{"formula": "Ag16ScGa7B8S32", "sg": "I-4", "case": "(101) surface", "xc": "r2SCAN meta-GGA", "surface energy [J/m2]": 0.35}
{"formula": "InAsTe3", "sg": "R3m", "case": "(0001) surface", "xc": "r2SCAN+rVV10", "remark": "may be polar", "surface energy [J/m2]": 0.17}
{"formula": "ordered Mg0.5Zn0.5O (11-20)", "sg": "P3m1, no. 156", "xc": "r2SCAN+rVV10", "surface energy [J/m2]": 1.50}
{"formula": "Au16SrY15 (111)", "sg": "Fm-3m, no. 225", "xc": "r2SCAN meta-GGA", "surface energy [J/m2]": 1.05}
{"formula": "AgCdTe3Tl (31-1)", "sg": "Cm, no. 8", "xc": "r2SCAN+rVV10", "surface energy [J/m2]": 0.36}
{"formula": "HfN4Ta2 (001)", "sg": "Cmcm, no. 63", "xc": "r2SCAN meta-GGA", "surface energy [J/m2]": 1.52}
{"formula": "CaZn2F6", "sg": "Pnma", "case": "(011) surface", "xc": "r2SCAN meta-GGA", "surface energy [J/m2]": 0.67}
{"formula": "Sc2TeO6", "sg": "P42/mnm", "case": "(211) surface", "xc": "r2SCAN meta-GGA", "surface energy [J/m2]": 1.46}
{"formula": "Ru2WSi", "sg": "P4/mmm", "case": "(103) surface", "xc": "r2SCAN meta-GGA", "surface energy [J/m2]": 2.56}
{"formula": "B2Ir5Sc2Ti (111)", "sg": "P4/mbm, no. 127", "xc": "r2SCAN meta-GGA", "surface energy [J/m2]": 2.52}
{"formula": "Ge2MgSc2 (211)", "sg": "P4/mbm, no. 127", "xc": "r2SCAN meta-GGA", "surface energy [J/m2]": 1.28}
{"formula": "Hf2ZrGe2", "sg": "P4/mbm", "case": "(111) surface", "xc": "r2SCAN meta-GGA", "surface energy [J/m2]": 1.93}